First-principles data

compound  space group  method  remark  result
MgCd5HfO8  Immm  HLE16  doubtful  hole mass (harmonic mean over directions) 1.156 m_e
MgBe4SSe4  I-4m2  EV93  doubtful  hole mass (harmonic mean over directions) 0.602 m_e
Mg8SeSTe6  Pm  SCAN+rVV10  doubtful  hole mass (harmonic mean over directions) 0.593 m_e
Sn3SbO4F3  R3  DFT-PBEsol  -  hole mass (harmonic mean over directions) 1.980 m_e; shear modulus (Hill average) 6.75 GPa; Young's modulus (Hill average) 17.80 GPa; elastic constant C11 21.32 GPa; elastic constant C12 5.78 GPa